DFT results

formula  space group  case  experiment  theory  remark  result
anatase (TiO$_2$)  -  Bi atom occupying a Ti lattice site ($\mathrm{Bi_{Ti}}$), lowest-energy configuration for each charge state  -  DFT-r2SCAN  not checked against measurements  transition level ε(+/−) measured from the VBM 1.90 eV; pressure coefficient of ε(+1/-1) − E$_V$ 24 meV/GPa; pressure derivative of the (+1/-1) level depth below the conduction-band minimum -27 meV/GPa
a vacancy of Mo beside an adatom of H in free-standing monolayer 2H-MoS2  -  -  -  r²SCAN+rVV10 + SOC  such values missed their lab check  transition level ε(−/2−) measured from the VBM 2.00 eV; transition level ε(−/2−) measured down from the CBM -0.27 eV; ε(-1/-2) − E$_{vac}$ -4.13 eV
o-HfO$_2$  Pca2$_1$, orthorhombic  interstitial H atom ($\mathrm{H_{i}}$), M$_{tot}$ = 1 μ_B at q = 0, M$_{tot}$ = 0 μ_B at q = -1, metastable state at q = 0  -  DD-r²SCAN  one charge is never the lowest (negative U)  transition level ε(0/−) measured from the VBM 3.02 eV; transition level ε(0/−) measured down from the CBM 3.85 eV
4H-SiC  P6$_3$mc, hexagonal  Ni atom occupying a Si lattice site ($\mathrm{Ni_{Si}}$), Si_h site, net magnetic moment 3 μB when the charge is -1 and 2 μB when it is -2  -  DD-r²SCAN  -  transition level ε(−/2−) measured from the VBM 2.42 eV; transition level ε(−/2−) measured down from the CBM 1.08 eV
wurtzite AlN  P63mc  Si on N's site  AlN (P63mc): defect level below the conduction band 60 meV (for Si, donor), defect level below the conduction band 250 meV (for Si, donor, activation energy)  DFT-HSE06  the host's gap may be too narrow; not checked against measurements  transition level ε(2+/+) measured from the VBM 1.75 eV; transition level ε(2+/+) measured down from the CBM 3.84 eV; transition level ε(+/0) measured from the VBM 2.26 eV; transition level ε(+/0) measured down from the CBM 3.34 eV; transition level ε(0/−) measured from the VBM 2.90 eV; transition level ε(0/−) measured down from the CBM 2.70 eV
sapphire (Al$_2$O$_3$)  -  O–C defect pair ($\mathrm{O_{i}}$–$\mathrm{C_{Al}}$), lowest-energy configuration for each charge state  -  DFT-HSE06  not checked against measurements  transition level ε(+/−) measured from the VBM 3.00 eV; pressure coefficient of ε(+1/-1) − E$_V$ 17 meV/GPa; pressure derivative of the (+1/-1) level depth below the conduction-band minimum 34 meV/GPa
2H-WS$_2$  P6$_3$/mmc, hexagonal  Ga atom occupying a W lattice site ($\mathrm{Ga_{W}}$)  -  r²SCAN+rVV10 with HSE06 band edges  a lower state may be missing; this method missed its lab check  transition level ε(0/−) measured from the VBM 0.51 eV; transition level ε(0/−) measured down from the CBM 1.07 eV; transition level ε(−/2−) measured from the VBM 0.97 eV; transition level ε(−/2−) measured down from the CBM 0.61 eV
wurtzite GaN  P63mc  Pb on Ga's site, in its lowest form at each charge  -  DFT-HSE06  not checked against measurements  transition level ε(+/0) measured from the VBM 2.67 eV; pressure coefficient of ε(+1/0) − E$_V$ 20 meV/GPa; pressure derivative of the (+1/0) level depth below the conduction-band minimum 18 meV/GPa
YAG (Y3Al5O12)  Ia-3d  interstitial As  -  DFT-HSE06  a lower state may be missing; the host's gap may be too narrow; this method missed its lab check  transition level ε(3+/+) measured from the VBM 3.53 eV; transition level ε(3+/+) measured down from the CBM 2.76 eV; transition level ε(+/−) measured from the VBM 4.44 eV; transition level ε(+/−) measured down from the CBM 1.85 eV
anosovite-type Ta$_3$N$_5$  -  interstitial As atom ($\mathrm{As_{i}}$)  -  DD-RSH-CAM  a lower state may be missing; this method missed its lab check  transition level ε(3+/+) measured from the VBM 1.81 eV; transition level ε(3+/+) measured down from the CBM 0.49 eV
Cr substituting for W in free-standing monolayer 2H-WSe$_2$  -  -  -  rev-vdW-DF2  its spin or shape changed in this method; such values missed their lab check  transition level ε(0/−) measured from the VBM 1.57 eV; transition level ε(0/−) measured down from the CBM 0.03 eV; ε(0/-1) − E$_{vac}$ -3.74 eV; transition level ε(−/2−) measured from the VBM 2.46 eV; transition level ε(−/2−) measured down from the CBM -0.86 eV; ε(-1/-2) − E$_{vac}$ -2.86 eV
monoclinic ZrO$_2$  P2$_1$/c, monoclinic  Te atom occupying an O lattice site ($\mathrm{Te_{O}}$), O site with 3 Zr ligands, mean bond length 2.09 Å, net spin moment 1 μB when the charge is +3 and 0 μB when it is +2, metastable geometry at charge +3  -  DFT-r2SCAN  it has rearranged away from the named sites; one charge is never the lowest (negative U); this method missed its lab check  transition level ε(3+/2+) measured from the VBM 1.30 eV; transition level ε(3+/2+) measured down from the CBM 2.85 eV
Re on Hf's site beside a vacancy of S in free-standing monolayer 1T-HfS2  -  -  -  DFT-HSE06  such values missed their lab check  transition level ε(0/−) measured from the VBM 1.86 eV; transition level ε(0/−) measured down from the CBM 0.33 eV; ε(0/-1) − E$_{vac}$ -5.20 eV
bixbyite In$_2$O$_3$  -  H–vacancy defect pair ($\mathrm{H_{i}}$–$\mathrm{V_{O}}$), spin magnetic moments of 0 and 1 μB in charge states +3 and +2, respectively  -  HISS  one charge is never the lowest (negative U); the pair isn't bound at some charges; this method missed its lab check  transition level ε(3+/2+) measured from the VBM 2.97 eV; transition level ε(3+/2+) measured down from the CBM 0.58 eV
intralayer interstitial Si_i in unsupported monolayer MoSi$_2$N$_4$  -  -  -  DFT-HSE06  the same atoms are lower as another defect; such values missed their lab check  transition level ε(+/0) measured from the VBM 0.59 eV; transition level ε(+/0) measured down from the CBM 1.70 eV; ε(+1/0) − E$_{vac}$ -5.21 eV; transition level ε(0/−) measured from the VBM 2.44 eV; transition level ε(0/−) measured down from the CBM -0.15 eV; ε(0/-1) − E$_{vac}$ -3.36 eV
low quartz (SiO$_2$)  -  vacancy–As defect pair ($\mathrm{V_{O}}$–$\mathrm{As_{Si}}$), M$_{tot}$ = 1 μ_B at q = +2, M$_{tot}$ = 0 μ_B at q = +1, metastable state at q = +1  -  HISS  it has rearranged away from the named sites; an unsure charge correction; this method missed its lab check  transition level ε(2+/+) measured from the VBM 1.66 eV; transition level ε(2+/+) measured down from the CBM 7.32 eV
beta-Si$_3$N$_4$  P6$_3$/m, hexagonal  Sb atom occupying a Si lattice site ($\mathrm{Sb_{Si}}$), spin magnetic moments of 0 and 1 μB in charge states -1 and -2, respectively  -  DD-r²SCAN  it has rearranged away from the named sites  transition level ε(−/2−) measured from the VBM 5.63 eV; transition level ε(−/2−) measured down from the CBM 1.32 eV
BN  F-43m  P on B's site  -  DFT-HSE06  a charge may not be stable; the host's gap may be too narrow  transition level ε(2+/+) measured from the VBM 4.28 eV; transition level ε(2+/+) measured down from the CBM 1.51 eV; transition level ε(+/0) measured from the VBM 4.37 eV; transition level ε(+/0) measured down from the CBM 1.42 eV
Ge-I  -  W at a substitutional site ($\mathrm{W_{Ge}}$)  -  r²SCAN with HSE06 band edges  an unsure finite-size correction; spin-orbit coupling matters here, and is left out; less sure for a partly filled d or f shell; a charge may not be stable; this method missed its lab check  transition level ε(0/−) measured from the VBM 0.66 eV; transition level ε(0/−) measured down from the CBM 0.10 eV
rhombohedral BaTiO$_3$  -  interstitial F atom ($\mathrm{F_{i}}$)  -  DFT-HSE06  a lower state may be missing; the host's gap is unsure; this method missed its lab check  transition level ε(+/−) measured from the VBM 2.81 eV; transition level ε(+/−) measured down from the CBM 1.48 eV
O$_2$_Se substitutional complex in monolayer 1T-SnSe$_2$ without substrate  -  -  -  dielectric-dependent range-separated hybrid r²SCAN  the same atoms are lower as another defect; such values missed their lab check  transition level ε(2+/0) measured from the VBM 0.60 eV; transition level ε(2+/0) measured down from the CBM 1.76 eV; ε(+2/0) − E$_{vac}$ -6.44 eV
rutile GeO$_2$  -  interstitial Ru atom ($\mathrm{Ru_{i}}$)  -  DFT-HSE06  a lower state may be missing; less sure for a partly filled d or f shell; the host's gap may be too narrow; this method missed its lab check  transition level ε(4+/3+) measured from the VBM 0.54 eV; transition level ε(4+/3+) measured down from the CBM 3.26 eV; transition level ε(3+/2+) measured from the VBM 1.50 eV; transition level ε(3+/2+) measured down from the CBM 2.30 eV
zinc-blende GaAs  F$\bar{4}$3m, cubic  O–As defect pair ($\mathrm{O_{As}}$–$\mathrm{As_{Ga}}$), lowest-energy configuration for each charge state  -  DD-r²SCAN  -  transition level ε(+/−) measured from the VBM 1.20 eV; pressure coefficient of ε(+1/-1) − E$_V$ 6 meV/GPa; pressure derivative of the (+1/-1) level depth below the conduction-band minimum 107 meV/GPa
ordered Hf$_{0.5}$Zr$_{0.5}$O$_2$  Pc, monoclinic  Zr vacancy ($\mathrm{V_{Zr}}$), M$_{tot}$ = 0 μ_B at q = -2, M$_{tot}$ = 1 μ_B at q = -3, metastable state at q = -3  -  DFT-HSE06  one charge is never the lowest (negative U)  transition level ε(2−/3−) measured from the VBM 2.18 eV; transition level ε(2−/3−) measured down from the CBM 3.44 eV
isolated potassium adatom on an unsupported 2H-MoSe$_2$ monolayer  -  -  -  DFT-HSE06  depends on the cell's size; such values missed their lab check  transition level ε(+/0) measured from the VBM 1.55 eV; transition level ε(+/0) measured down from the CBM 0.43 eV; ε(+1/0) − E$_{vac}$ -4.18 eV
diamond cubic Si  -  Al–Al defect pair ($\mathrm{Al_{Si}}$–$\mathrm{Al_{Si}}$), lowest-energy configuration for each charge state  -  DFT-r2SCAN  -  transition level ε(0/−) measured from the VBM 0.25 eV; pressure coefficient of ε(0/-1) − E$_V$ -4 meV/GPa; pressure derivative of the (0/-1) level depth below the conduction-band minimum -14 meV/GPa
zinc-blende InSb  F$\bar{4}$3m, cubic  Ge atom occupying a Sb lattice site ($\mathrm{Ge_{Sb}}$)  InSb (F-43m): defect level above the valence band 10 meV, or 0.01 eV (single crystal, for Ge, acceptor, resistance versus temperature), defect level above the valence band 0.00925 eV (for Ge, acceptor, Sb site, far-infrared absorption)  r²SCAN+rVV10 with HSE06 band edges + a hydrogenic model with r²SCAN's band mass  an unsure finite-size correction; spin-orbit coupling matters here, and is left out; this method missed its lab check  transition level ε(0/−) measured from the VBM 0.02 eV; transition level ε(0/−) measured down from the CBM 0.34 eV
wurtzite BeO  P6$_3$mc, hexagonal  Li atom occupying a Be lattice site ($\mathrm{Li_{Be}}$), lowest-energy configuration for each charge state  -  DFT-HSE06  not checked against measurements  transition level ε(+/0) measured from the VBM 0.11 eV; pressure coefficient of ε(+1/0) − E$_V$ -6 meV/GPa; pressure derivative of the (+1/0) level depth below the conduction-band minimum 56 meV/GPa
InAl7N8  Cm  B on N's site, an ordered alloy, on the 2a site with 4 Al neighbours at a mean 1.94 Å  -  r²SCAN with HSE06 band edges  an unsure finite-size correction; the host's gap may be too narrow  transition level ε(4+/+) measured from the VBM 1.29 eV; transition level ε(4+/+) measured down from the CBM 3.24 eV
β-Ga$_2$O$_3$  C2/m, monoclinic  W atom occupying a Ga lattice site ($\mathrm{W_{Ga}}$), Ga sublattice position coordinated by 6 O atoms, mean separation 2.00 Å, total spin magnetization 1 μB (charge state +2), 2 μB (charge state +1)  -  DD-r²SCAN  -  transition level ε(2+/+) measured from the VBM 3.51 eV; transition level ε(2+/+) measured down from the CBM 2.03 eV
hexagonal La2O3  P-3m1  interstitial Ni  -  G0W0@r²SCAN + r²SCAN relaxation energies  a lower state may be missing; less sure for a partly filled d or f shell; r2SCAN misplaces the host's 4f levels; the host's gap may be too narrow; not converged with the cell's size; not checked against measurements  transition level ε(+/0) measured from the VBM 3.09 eV; transition level ε(0/2−) measured from the VBM 4.98 eV
C  Fd$\bar{3}$m, cubic  interstitial Si atom ($\mathrm{Si_{i}}$)  -  DD-RSH-CAM  a lower state may be missing; not converged with the cell's size; a charge may not be stable; this method missed its lab check  transition level ε(−/2−) measured from the VBM 5.42 eV; transition level ε(−/2−) measured down from the CBM 0.14 eV